First-principles data

compound & case & theory & remark & result \\
\hline
hydroxylated monoclinic HfO₂(1̄11) slab with a terminal OH density of 2.3 nm⁻² and a bridging OH density of 2.3 nm⁻² & reaction O-H* + HfCp(NMe2)3 → O-Hf(NMe2)3* + CpH (HfCp(NMe2)3 = (cyclopentadienyl)tris(dimethylamido)hafnium), 1.31 nm² cell, gas at 10 Pa & transition-state theory on rev-vdW-DF2//r²SCAN+rVV10 & this method missed its lab check on sticking probabilities; a lower path may exist; with estimated vibrations & log₁₀ of the net reaction rate per surface site (s⁻¹) at 150 °C, side reactions ignored -3.8; log₁₀ of the net reaction rate per surface site (s⁻¹) at 250 °C, side reactions ignored -3.9; log₁₀ of the net reaction rate per surface site (s⁻¹) at 350 °C, side reactions ignored -4.0; log₁₀ of the net reaction rate per surface site (s⁻¹) at 450 °C, side reactions ignored -4.0 \\
clean TiN (100) facet & tricarbonyl(cycloheptatriene)molybdenum adsorbed on a full inhibitor layer of acetylacetone (enol) (bound by Hacac → C5H7O2* + ½ H2; 3.4 per nm²), less one molecule per cell,, 1.78 nm² cell & transition-state theory on optB88-vdW//r²SCAN+rVV10 & not checked against measurements; with estimated vibrations & log10[k_des,mol (s⁻¹)] at 150 °C 11.8 \\
β-Si₃N₄(0001) slab with coverages of 6.0 nm⁻² for Si-H and 6.0 nm⁻² for NH & MoCl5 adsorbed, 1.50 nm² cell & transition-state theory on ωB97M-V//r²SCAN+rVV10 & not checked against measurements; includes a rearrangement of the surface; the adsorbed molecule has a nearly broken bond & Arrhenius activation energy of molecular desorption at 250 °C 1.75 eV; log10[k_des,mol (s⁻¹)] at 150 °C -3.3; log10[k_des,mol (s⁻¹)] at 250 °C 0.7; log10[k_des,mol (s⁻¹)] at 350 °C 3.4; log10[k_des,mol (s⁻¹)] at 450 °C 5.3 \\
bare (0001) face of ruthenium & reaction CCTBA → C12H9Co2O6* + H* (by C-H scission; CCTBA = dicobalt hexacarbonyl tert-butylacetylene) at a full inhibitor layer of aniline (bound by aniline → C6H6N* + ½ H2; 1.9 per nm²), less one molecule per cell,, 1.57 nm² cell, gas at 10 Pa & transition-state theory on optB88-vdW//r²SCAN+rVV10 & not checked against measurements; with estimated vibrations & Arrhenius activation energy E_a with the adsorbed state as initial state, T = 250 °C 0.16 eV; decadic logarithm of the rate coefficient in s⁻¹ for reaction out of the adsorbed state at 250 °C 11.6; log10 of the backward rate constant (s⁻¹) at 250 °C 6.4; log10 of the reactive sticking probability at 250 °C 0.0 \\
amorphous SiO2 with 4.1 OH per nm² & reaction O-[C3H9Si]* + Y(MeCp)3 → O-Y(MeCp)2* + [C3H9Si]MeCp (Y(MeCp)3 = tris(methylcyclopentadienyl)yttrium) at a full inhibitor layer of (dimethylamino)trimethylsilane (bound by SiMe3(NMe2) + H* → SiC3H9* + C2H7N; 2.8 per nm²), less one molecule per cell,, 1.45 nm² cell & rev-vdW-DF2//r²SCAN+rVV10 & not checked against measurements; a higher saddle may lie on the way; from a constrained structure, not a true saddle; one patch of a glass that a learned potential made; the slab has a lower form & ΔE_TS (vs. separated reactants) 2.52 eV; activation energy E_a referenced to the adsorbed state 3.38 eV \\
bare (111) face of copper & (2,4-dimethylpentadienyl)(ethylcyclopentadienyl)ruthenium adsorbed on a full inhibitor layer of aniline (bound by aniline → C6H6N* + ½ H2; 5.4 per nm²), 1.48 nm² cell & transition-state theory on optB88-vdW//r²SCAN+rVV10 & not checked against measurements; with estimated vibrations & log10[k_des,mol (s⁻¹)] at 150 °C 12.4 \\
W(110) with a (2×1) overlayer of 0.5 ML O in threefold hollow sites & HfCl4 adsorbed on a full inhibitor layer of butanethiol (bound by BuSH → C4H9S* + ½ H2; 5.3 per nm²), less one molecule per cell,, 1.70 nm² cell & rev-vdW-DF2//r²SCAN+rVV10 & not checked against measurements; the adsorbed precursor has a lower state, perhaps behind a barrier; the reference layer relaxed to a lower form & molecular adsorption energy (negative if bound) -0.44 eV \\
bare a-Al₂O₃ & reaction [C6H6N]* + HfCl4 → Cl* + [C6H6N]HfCl3 at a full inhibitor layer of aniline (bound by aniline → C6H6N* + H*; 2.7 per nm²), 1.11 nm² cell & optB88-vdW//r²SCAN+rVV10 & not checked against measurements; from a constrained structure, not a true saddle; one patch of a glass that a learned potential made; the products lie above the transition state & ΔE_TS (vs. separated reactants) -0.69 eV \\